According to HSE06, C$_{\mathrm{i}}$–Sc$_{\mathrm{Si}}$ in 4H-carborundum (P6$_{3}$mc) (4H polytype, charge -2, spin 1/2, on the quasi-cubic site of Si, about Cs symmetry, nucleus: Si with 4 C at 1.73 to 1.88 Å, 1.73 Å from the atom with the most spin, mean of 2 alike) (remark: the isotropic part lacks core polarization) has a ²⁹Si a$_{iso}$ of 13.9 MHz and an anisotropic ²⁹Si hyperfine constant b (A∥ = a + 2b) of -1.11 MHz.
According to HSE06, V$_{\mathrm{Si}}$–S$_{\mathrm{O}}$ in low quartz (silicon(IV) oxide) (charge +1, spin 1/2, about C1 symmetry, nucleus: Si with 4 O at 1.59 to 1.66 Å, 2.91 Å from the atom with the most spin) (remark: this charge is never the stable one; the isotropic part lacks core polarization) has a ²⁹Si a$_{iso}$ of -7.98 MHz and an anisotropic ²⁹Si hyperfine constant b (A∥ = a + 2b) of -0.89 MHz.
According to r2SCAN on HSE06 geometries, N$_{\mathrm{i}}$–Bi$_{\mathrm{Si}}$ in c-elemental silicon (charge +1, spin 1/2, about Cs symmetry, nucleus: Si with 1 N at 1.73 Å and 3 Si at 2.30 to 2.56 Å, with the most spin) (remark: sensitive to the k-mesh; the isotropic part lacks core polarization) has a ²⁹Si a$_{iso}$ of -133 MHz and an anisotropic ²⁹Si hyperfine constant b (A∥ = a + 2b) of -39.7 MHz.
At the r2SCAN on HSE06 geometries level, Si$_{\mathrm{N}}$–Ge$_{\mathrm{Si}}$ in β-trisilicon tetranitride (charge +2, spin 1/2, on the N site with 3 Si at a mean 1.74 Å, about Cs symmetry, nucleus: Si with 3 N at 1.72 to 1.75 Å, 2.5 Å from the atom with the most spin, mean of 2 alike) (remark: the isotropic part lacks core polarization) shows a ²⁹Si a$_{iso}$ of -224 MHz and an anisotropic ²⁹Si hyperfine constant b (A∥ = a + 2b) of -20.8 MHz.